{"compound": "B₁₃C₂(011̄2) (R3̄m) deposited on CoGe₂(201) (Cmce)", "method": "r2SCAN+rVV10", "work of interfacial separation [J/m2]": 3.04, "shortest distance across the interface [Å]": 1.96, "contact potential difference V_CPD [eV]": 0.362}
{"compound": "film of Mg₀.₇Zr₀.₃O₁.₃ on 4H-SiC", "method": "dielectric-dependent PBE0", "remark": "a learned potential made the glass", "computed insulator band gap [eV]": 5.96}
{"compound": "Nb₄N₅(001) (I4/m) deposited on PbSe(100) (Fm3̄m)", "method": "r2SCAN+rVV10", "shortest distance across the interface [Å]": 2.61, "interfacial dipole energy [eV]": -0.454}
{"compound": "AuNi on amorphous ZrO2", "method": "r²SCAN", "remark": "a learned potential made the glass", "work function of the separated electrode [eV]": 4.81, "work of separation W_sep without relaxation [J/m2]": 1.24}
{"compound": "ZnO–Mg₀.₁₂₅Cd₀.₀₆₂₅Zn₀.₈₁₂₅O heterointerface (substrate: ZnO(0001))", "method": "HSE06 + spin-orbit coupling", "remark": "this method failed a lab check: barrier for holes", "valence band lineup (ZnO measured from Mg₀.₁₂₅Cd₀.₀₆₂₅Zn₀.₈₁₂₅O) [eV]": 0.0617}
{"compound": "Mg(0001) (P6₃/mmc) deposited on CaIn₂P₂(0001) (P6₃/mmc)", "method": "r2SCAN+rVV10", "shortest distance across the interface [Å]": 2.88, "interfacial dipole energy [eV]": -0.478}
{"compound": "YSi deposited on BP(110)", "method": "r2SCAN with HSE06 band edges", "remark": "this method failed a lab check: a barrier's change between two contacts on one III–V crystal; this method failed a lab check: a barrier's change between two nitrides or other such compounds on Si or Ge", "Schottky barrier to the conduction band [eV]": 1.48, "Schottky barrier to the valence band [eV]": 0.469}
{"compound": "Li(110) (Im3̄m) deposited on Ta₃Al₂C(100) (P4₁32), coincidence cell 4", "method": "r2SCAN+rVV10", "shortest distance across the interface [Å]": 2.07, "contact potential difference V_CPD [eV]": -0.843}
{"compound": "PbTiO₃(110) (Pm3̄m) on a Sr₂Nb₂O₇(010) (Cmc2₁) substrate", "method": "r2SCAN+rVV10 with HSE06 band edges", "valence band lineup (PbTiO₃ measured from Sr₂Nb₂O₇) [eV]": 1.99, "conduction band lineup (PbTiO₃ measured from Sr₂Nb₂O₇) [eV]": 0.649}
{"compound": "Zn(0001) on MoC(10−10) (tungsten carbide structure)", "method": "r2SCAN+rVV10", "work of separation (WoS) [J/m2]": 2.03, "W_ad (capped at 2γ_metal) [J/m2]": 1.15, "contact angle [°]": 0, "interfacial separation [Å]": 2.27}
{"compound": "Pn-3m Ag2O(100) on R-3c MgCO3(10-14)", "method": "r2SCAN+rVV10", "work of interfacial separation [J/m2]": 0.874, "shortest distance across the interface [Å]": 2.04, "interfacial dipole energy [eV]": -0.662}
{"compound": "Ag(111) (Fm3̄m) deposited on CeO₂(111) (Fm3̄m)", "method": "r2SCAN+rVV10", "remark": "this method failed a lab check: work of separation", "work of interfacial separation [J/m2]": 0.898}
{"compound": "P63/mmc LiO(10-10) on Pnma Sb2Se3(100)", "method": "r2SCAN+rVV10 with HSE06 band edges", "valence band lineup (LiO measured from Sb₂Se₃) [eV]": 0.180, "conduction band lineup (LiO measured from Sb₂Se₃) [eV]": 3.20}
{"compound": "Ca(OH)₂/MoSi₂N₄ vdW heterojunction", "method": "r2SCAN+rVV10 with HSE06 band edges", "conduction band lineup (Ca(OH)₂ measured from MoSi₂N₄) [eV]": 2.63}
{"compound": "Ca₂O₃Ra", "space_group": "P3̄m1, No. 164", "method": "r²SCAN", "r2SCAN work of adhesion to Ag(111) [J/m2]": 0.36, "interfacial energy with Ag(111) (r2SCAN) [J/m2]": 0.94, "adhesion-to-cohesion ratio for contact with silver (111) at the r²SCAN level": 0.20}
{"compound": "Cd deposited on ZnTe(001)", "method": "r²SCAN", "interface energy per unit area [J/m2]": 0.232}